According to transition-state theory on r2SCAN+rVV10, the reaction Si-CH3 + HF → Si-F + CH4 of one molecule with one Si-CH3 bond in organosilica glass (SiCOH) with Si:CH3 = 3:2 (model composition Si27C18O45H54) (one bond chosen for a low TS, 1.83 Å long, coordination 3 O + 1 C at the attacked Si and 3 H + 1 Si at the leaving C, angles to the bond at that C 109°, 110°, 113°) (remark: not checked against measurements; the glass is a bond-switching model; no tunnelling or back reaction) has a lg A at 900 °C (prefactor A in s⁻¹, incl. ZPVE contribution) of 12.6. According to transition-state theory on r2SCAN+rVV10, the reaction Si-N + HF → Si-F + H-N of one molecule with one Si-N bond in Si-rich a-SiN:H with 13 at.% H (Si52N56H16 model) (representative scissile bond of 1.75 Å, attacked Si center 4-fold coordinated by N, departing N 3-fold by Si, angled 118° and 127° from that bond) (remark: not checked against measurements; the glass is a bond-switching model; the attacked bond doesn't fully break; a higher saddle may lie on the way; no tunnelling or back reaction) has a lg A at 900 °C (prefactor A in s⁻¹, incl. ZPVE contribution) of 11.9. At the transition-state theory on r2SCAN+rVV10 level, the reaction Si-OH + H2O → Si-OH + H2O of one molecule with one Si-OH bond in amorphous Si36O75H6 cell representing SiO2 with one OH per six silicon atoms (scissile bond 1.61 Å, one site picked for a low-lying TS, Si reaction center bound to 4 O, departing O bound to 1 H and 1 Si at 120° from the scissile bond) (remark: not checked against measurements; the glass is a bond-switching model; no tunnelling or back reaction) shows a lg A at 25 °C (prefactor A in s⁻¹, incl. ZPVE contribution) of 13.6, a log10 of the rate constant in s⁻¹ from the pre-reaction complex at 400 °C of 1.9, a lg r at 400 °C (reaction frequency r per bond in s⁻¹, gas uptake equilibrated at 1 bar) of -0.1, a lg A at 400 °C (prefactor A in s⁻¹, incl. ZPVE contribution) of 12.8, a log10 of the rate constant in s⁻¹ from the pre-reaction complex at 900 °C of 6.3 and a lg r at 900 °C (reaction frequency r per bond in s⁻¹, gas uptake equilibrated at 1 bar) of 2.0. According to transition-state theory on r2SCAN+rVV10, the reaction Si-O + HF → Si-F + H-O of one molecule with one Si-O bond in glassy Si4O5N2 (one typical bond, r = 1.62 Å, θ(Si–O–Si) = 131°, nearest neighbors of attacked Si: 4 O, of leaving O: 2 Si) (remark: not checked against measurements; a learned potential made the glass; no tunnelling or back reaction) has a lg A at 900 °C (prefactor A in s⁻¹, incl. ZPVE contribution) of 11.5. According to transition-state theory on r2SCAN+rVV10, the reaction Zn-O + H2O → Zn-OH + H-O of one molecule with one Zn-O bond in glassy Zn2SiO4 (one typical site with d(Zn–O) = 1.96 Å, CN(attacked Zn) = 4 O, CN(leaving O) = 1 Si + 2 Zn, angles at O = 113° and 121° to this bond) (remark: not checked against measurements; a learned potential made the glass; other bonds change too; no tunnelling or back reaction) has a lg A at 25 °C (prefactor A in s⁻¹, incl. ZPVE contribution) of 14.3, a lg A at 400 °C (prefactor A in s⁻¹, incl. ZPVE contribution) of 13.7 and a lg A at 900 °C (prefactor A in s⁻¹, incl. ZPVE contribution) of 13.6. According to transition-state theory on r2SCAN+rVV10, the reaction Si-CH3 + H2O → Si-OH + CH4 of one molecule with one Si-CH3 bond in amorphous organosilicate dielectric (SiCOH) containing one -CH3 group per silicon atom (simulated as Si22C22O33H66) (one bond chosen for a low TS, 1.85 Å long, coordination 2 O + 2 C at the attacked Si and 3 H + 1 Si at the leaving C, angles to the bond at that C 111°, 111°, 113°) (remark: not checked against measurements; the glass is a bond-switching model; no tunnelling or back reaction) has a lg A at 900 °C (prefactor A in s⁻¹, incl. ZPVE contribution) of 11.8. At the transition-state theory on r2SCAN+rVV10 level, the reaction Si-N + NH3 → Si-NH2 + H-N of one molecule with one Si-N bond in hydrogenated amorphous silicon carbonitride (a-SiCN:H, 39 at.% H, Si36N22C28H54 cell) (one representative scissile bond of 1.72 Å making angles of 113° and 121° at N, first shells: 2 N and 2 C around the attacked Si, 3 Si around the leaving N) (remark: not checked against measurements; the glass is a bond-switching model; the attacked bond doesn't fully break; a higher saddle may lie on the way; no tunnelling or back reaction) shows a lg A at 25 °C (prefactor A in s⁻¹, incl. ZPVE contribution) of 11.1, a log10 of the rate constant in s⁻¹ from the pre-reaction complex at 400 °C of -9.0, a lg r at 400 °C (reaction frequency r per bond in s⁻¹, gas uptake equilibrated at 1 bar) of -11.2, a lg A at 400 °C (prefactor A in s⁻¹, incl. ZPVE contribution) of 10.2, a log10 of the rate constant in s⁻¹ from the pre-reaction complex at 900 °C of -1.1 and a lg r at 900 °C (reaction frequency r per bond in s⁻¹, gas uptake equilibrated at 1 bar) of -4.2. At the transition-state theory on r2SCAN+rVV10 level, the reaction Si-C + H2 → Si-H + H-C of one molecule with one Si-C bond in Si40O40N18C10H14 model of amorphous SiOCN with 11 at.% hydrogen (at one 1.99 Å bond picked for a low transition state, with the attacked Si bonded to 2 O, 1 N and 1 C, and the leaving C to 4 Si at angles of 101°, 109° and 119° to the bond) (remark: not checked against measurements; the glass is a bond-switching model; other bonds change too; no tunnelling or back reaction) shows a lg A at 900 °C (prefactor A in s⁻¹, incl. ZPVE contribution) of 9.3. According to transition-state theory on r2SCAN+rVV10, the reaction Si-C + HF → Si-F + H-C of one molecule with one Si-C bond in hydrogenated amorphous silicon carbonitride (SiCN:H) with 21% H (modelled as Si46N32C26H28) (at one 1.91 Å bond picked as typical, with the attacked Si bonded to 2 N and 2 C, and the leaving C to 4 Si at angles of 98°, 118° and 137° to the bond) (remark: not checked against measurements; the glass is a bond-switching model; no tunnelling or back reaction) has a lg A at 25 °C (prefactor A in s⁻¹, incl. ZPVE contribution) of 13.8, a lg A at 400 °C (prefactor A in s⁻¹, incl. ZPVE contribution) of 13.1 and a lg A at 900 °C (prefactor A in s⁻¹, incl. ZPVE contribution) of 12.8. At the transition-state theory on r2SCAN+rVV10 level, the reaction Si-O + H2O → Si-OH + H-O of one molecule with one Si-O bond in glassy CaMgSi2O6 (scission of one typical 1.68 Å bond, first shell of attacked Si: 4 O, of departing O: 2 Si + 1 Ca, O-centered angles involving this bond 89° and 124°) (remark: not checked against measurements; a learned potential made the glass; other bonds change too; includes the molecule's move from another atom, where it may react more easily; no tunnelling or back reaction) shows a lg A at 25 °C (prefactor A in s⁻¹, incl. ZPVE contribution) of 14.9, a lg A at 400 °C (prefactor A in s⁻¹, incl. ZPVE contribution) of 14.1 and a lg A at 900 °C (prefactor A in s⁻¹, incl. ZPVE contribution) of 13.8. At the transition-state theory on r2SCAN+rVV10 level, the reaction Si-C + H2 → Si-H + H-C of one molecule with one Si-C bond in organosilicate glass (SiCOH) with 25% of the bridging O atoms replaced by CH2 (Si32C16O48H32 supercell) (single typical site: bond length 1.88 Å, Si under attack with 2 O and 2 C neighbors, departing C with 2 H and 2 Si neighbors and angles to the bond of 107°, 108° and 118°) (remark: not checked against measurements; the glass is a bond-switching model; other bonds change too; no tunnelling or back reaction) shows a lg A at 900 °C (prefactor A in s⁻¹, incl. ZPVE contribution) of 9.3. At the transition-state theory on r2SCAN+rVV10 level, the reaction Si-O + NH3 → Si-NH2 + H-O of one molecule with one Si-O bond in Si28B6P4O75 glass (a borophosphosilicate with Si, B and P in the atomic proportions 14:3:2) (one typical bond, r = 1.61 Å, θ(Si–O–Si) = 139°, nearest neighbors of attacked Si: 4 O, of leaving O: 2 Si) (remark: not checked against measurements; the glass is a bond-switching model; a higher saddle may lie on the way; no tunnelling or back reaction) shows a lg A at 25 °C (prefactor A in s⁻¹, incl. ZPVE contribution) of 13.7, a log10 of the rate constant in s⁻¹ from the pre-reaction complex at 400 °C of -2.6, a lg r at 400 °C (reaction frequency r per bond in s⁻¹, gas uptake equilibrated at 1 bar) of -6.4, a lg A at 400 °C (prefactor A in s⁻¹, incl. ZPVE contribution) of 12.7, a log10 of the rate constant in s⁻¹ from the pre-reaction complex at 900 °C of 3.6 and a lg r at 900 °C (reaction frequency r per bond in s⁻¹, gas uptake equilibrated at 1 bar) of -1.3. At the transition-state theory on r2SCAN+rVV10 level, the reaction Si-O + HCl → Si-Cl + H-O of one molecule with one Si-O bond in phosphosilicate glass with one P to eight Si (modelled as Si32P4O74) (at one 1.63 Å bond picked for a low transition state, with the attacked Si bonded to 4 O, and the leaving O to 2 Si at an angle of 137° to the bond) (remark: not checked against measurements; the glass is a bond-switching model; the highest of 2 saddles; rough, as the saddle's unstable mode wasn't resolved; no tunnelling or back reaction) shows a lg A at 25 °C (prefactor A in s⁻¹, incl. ZPVE contribution) of 10.7, a log10 of the rate constant in s⁻¹ from the pre-reaction complex at 400 °C of 2.9, a lg r at 400 °C (reaction frequency r per bond in s⁻¹, gas uptake equilibrated at 1 bar) of -0.9, a lg A at 400 °C (prefactor A in s⁻¹, incl. ZPVE contribution) of 11.3, a log10 of the rate constant in s⁻¹ from the pre-reaction complex at 900 °C of 6.6 and a lg r at 900 °C (reaction frequency r per bond in s⁻¹, gas uptake equilibrated at 1 bar) of 1.8. At the transition-state theory on r2SCAN+rVV10 level, the reaction Si-O + H2 → Si-H + H-O of one molecule with one Si-O bond in amorphous Si36F8O68 representing fluorosilicate glass (SiOF) with 7 at.% F (cleavage of one 1.62 Å bond selected for a low-lying TS, attacked Si coordinated to 1 F and 3 O, departing O to 2 Si, bond angle 122° at that O) (remark: not checked against measurements; the glass is a bond-switching model; no tunnelling or back reaction) shows a lg A at 25 °C (prefactor A in s⁻¹, incl. ZPVE contribution) of 10.2, a log10 of the rate constant in s⁻¹ from the pre-reaction complex at 400 °C of -7.2, a lg r at 400 °C (reaction frequency r per bond in s⁻¹, gas uptake equilibrated at 1 bar) of -10.8, a lg A at 400 °C (prefactor A in s⁻¹, incl. ZPVE contribution) of 10.1, a log10 of the rate constant in s⁻¹ from the pre-reaction complex at 900 °C of 0.0 and a lg r at 900 °C (reaction frequency r per bond in s⁻¹, gas uptake equilibrated at 1 bar) of -3.4. According to transition-state theory on r2SCAN+rVV10, the reaction Si-Si + HF → Si-F + H-Si of one molecule with one Si-Si bond in amorphous SiOₓ with x = 1.5 (modelled as Si44O66) (at one 2.33 Å bond picked as typical, with the attacked Si bonded to 1 O and 3 Si, and the leaving Si to 3 O and 1 Si at angles of 105°, 110° and 115° to the bond) (remark: not checked against measurements; the glass is a bond-switching model; other bonds change too; no tunnelling or back reaction) has a lg A at 25 °C (prefactor A in s⁻¹, incl. ZPVE contribution) of 14.7, a log10 of the rate constant in s⁻¹ from the pre-reaction complex at 400 °C of 5.3, a lg r at 400 °C (reaction frequency r per bond in s⁻¹, gas uptake equilibrated at 1 bar) of -2.5, a lg A at 400 °C (prefactor A in s⁻¹, incl. ZPVE contribution) of 13.9, a log10 of the rate constant in s⁻¹ from the pre-reaction complex at 900 °C of 8.8 and a lg r at 900 °C (reaction frequency r per bond in s⁻¹, gas uptake equilibrated at 1 bar) of 1.0. At the transition-state theory on r2SCAN+rVV10 level, the reaction Si-O + H2O → Si-OH + H-O of one molecule with one Si-O bond in borosilicate glass with four B to 15 Si (modelled as Si30B8O72) (at one 1.62 Å bond picked for a low transition state, with the attacked Si bonded to 4 O, and the leaving O to 2 Si at an angle of 149° to the bond) (remark: not checked against measurements; the glass is a bond-switching model; no tunnelling or back reaction) shows a lg A at 25 °C (prefactor A in s⁻¹, incl. ZPVE contribution) of 13.8, a log10 of the rate constant in s⁻¹ from the pre-reaction complex at 400 °C of 6.5, a lg r at 400 °C (reaction frequency r per bond in s⁻¹, gas uptake equilibrated at 1 bar) of 0.6, a lg A at 400 °C (prefactor A in s⁻¹, incl. ZPVE contribution) of 12.7, a log10 of the rate constant in s⁻¹ from the pre-reaction complex at 900 °C of 8.8 and a lg r at 900 °C (reaction frequency r per bond in s⁻¹, gas uptake equilibrated at 1 bar) of 2.6.